C2H6S2 [P212121, no. 19], under +3% shear between [100] and [010]
functional: r2SCAN+D3(BJ)-ATM
hole effective mass (harmonic mean over directions): 3.688 m0

Sr3Al2Sn4 intermetallic [C2/m, no. 12]
functional: LDA
D(E) averaged from about 0.2 eV below to about 0.2 eV above EF: 0.145 states/eV per atom

iron silicide (Fe2Si) [P-3m1, no. 164]
functional: OFR2
D(E) averaged from about 0.2 eV below to about 0.2 eV above EF: 0.473 states/eV per atom
DOS spin polarization near EF: 76.00 %
highest spin moment of any atom: 2.576 μB

Bi2RuFeO6 [P4/mmm], at 20 GPa
functional: PBEsol+SOC
D(E) averaged from about 0.2 eV below to about 0.2 eV above EF: 0.588 states/eV per atom
highest spin moment of any atom: 3.005 μB
highest atom-resolved orbital moment mL in absolute value: 0.070 μB

zirconium niobium palladium antimonide (ZrNbPd12Sb2) [I4/mmm, no. 139], ε = +1.6% along [100], all other strain components zero
functional: PET-OMat-S (machine-learned potential)
E_strained − E_unstrained: 2.402 meV atom⁻¹
uniaxial stress σ (positive in tension): 2.860 GPa

scandium thallium sulfide (ScTlS2) [R-3m, no. 166]
functional: HSE06
volume per atom: 23.3 A^3/atom

SrCa2YTe4 [P2/m]
functional: r2SCAN+SOC
volume per atom: 32.5 A^3/atom

TaTiPtAl3 intermetallic [P-3m1, no. 164], ordered, space group P-3m1, 25% unlike pairs
functional: PET-MAD-S 1.6 (machine-learned potential)
ΔE relative to the P63mc configuration: -1.456 meV atom⁻¹